Calculated properties

We ran rev-vdW-DF2 on the band of the Si-Cl stretch of Cl bonded to Si (one mode per cell) at the reacting site after the step AsCl3(g) → AsCl2* + Cl* (at the two atoms of one dimer (bare Si and bare Si)) on Si(001)-2×1 with all other surface sites capped by Cl (2.4 nm² supercell) (remark: the product may have lower forms) and found that its mean bond length ⟨r⟩ of the stretching bonds is 2.073 Å.

When the band of the O-H stretch of hydrogen-bonded OH bonded to Si (the higher in wavenumber of 2 such; one mode per cell) at the reacting site before the step O-Hf(C5H5)(NMe2)2* → O-HfH(C5H5)(NMe2)* + MeN=CH2 (earlier: HfCp(NMe2)3 binds at O-H and loses NMe2 as HNMe2) on low-cristobalite SiO2(101) (single-silanol coverage: 4.9 nm⁻²) (1.6 nm² supercell) is calculated with r2SCAN+rVV10, the mean bond length ⟨r⟩ of the stretching bonds is 0.976 Å, the Cartesian force constant of the bonded pair projected onto the bond axis is 43.5 eV/Å² and the d_HB(H···O) is 2.04 Å.

When the band of the antisymmetric Al-F stretch of F bonded to two Al (mixed with the motion of the slab's own bonds; skeletal bend at Al bonded to three F and three O; the lower in wavenumber of 2 such; 8 modes per cell) on fluorinated α-Al2O3(0001), with 15.3 bridging F per nm² (1.4 nm² supercell) is calculated with DFT (PBEsol), the mean bond length ⟨r⟩ of the stretching bonds is 1.825 Å.

When the band of the Mo-N stretch of N bonded to Mo and Si (mixed with the Si-N stretch of N bonded to Mo and Si; one mode per cell) at the reacting site after the step N-MoCl4* + NH3 → N-MoCl3(NH2)* + HCl (earlier: MoCl5 binds at N-H and loses Cl as HCl; one surface proton had also moved) on β-Si3N4(0001) with surface densities of 6.0 nm⁻² for NH2 and 6.0 nm⁻² for NH (1.5 nm² supercell) is calculated with rev-vdW-DF2 (remark: the product may have lower forms), the mean bond length ⟨r⟩ of the stretching bonds is 1.764 Å.